r²SCAN gives B substituting for C (BC) in C2PSeTi4 [P-6m2, #187] (1 in 8) a cell parameter a of 3.239 Å, a length of lattice vector c of 11.54 Å, an average distance from the dopant site to its 6 nearest neighbors of 2.223 Å and a relative variation of the volume per atom of 0.824 %.
r²SCAN gives neutral In on the Ga site (InGa) (site 3 of 5) in AlGa5In2P8 [P3m1, #156] (48-atom cell) a mean radial shift ⟨Δr⟩ of the defect's first neighbours (negative if inward) of 0.143 Å and a largest displacement magnitude among host-lattice atoms of 0.172 Å.
r2SCAN-L predicts that AuCuSn2 [P3m1, #156] has a DOS within ~0.4 eV of E_F of 0.351 states/eV per atom.
r2SCAN+rVV10 predicts that Re2SeTe3 [P-1, #2] has a cell parameter a of 6.949 Å, a unit cell dimension b of 7.121 Å and a length of lattice vector c of 7.156 Å.
LDA gives In4SSe3 [P3m1, #156] a calculated energy gap between occupied and unoccupied states of 0.134 eV.
MEAM (force field) gives Co6Fe8MnNi [Fmmm, #69] a v_t (polycrystal) of 3.057 km/s and an elastic Debye temperature θ_D of 450.1 K.
r2SCAN+rVV10 predicts that a neutral Ge interstitial in SnGe13 [P1] (28-atom cell) has a DOS within ~0.4 eV of E_F of 0.145 states/eV per atom.
HSE06+D3(BJ) gives Hf2S4Se2Ti [P-3m1, #164] a calculated widest gap in the density of states around E_F of 0.730 eV and a calculated energy gap between occupied and unoccupied states of 0.730 eV.